Calculated properties

HSE06 on r2SCAN geometries predicts that an O atom (bonded to 1 In, 2 Ga and 1 Zn; 2.61 Å from the defect) at an O vacancy holding two H (charge +2; as one H on metal and a hydroxyl; the missing O was bonded to 3 In and 1 Zn; nearest metals In at 2.1 Å, In at 2.1 Å, In at 2.6 Å, Zn at 2.7 Å and Ga at 3.2 Å) in amorphous InGaZnO4 quenched at 3 K/ps (remark: such values missed their lab check; a learned potential made the glass) has an electric quadrupole coupling constant C_Q of the O-17 nucleus of 1.95 MHz.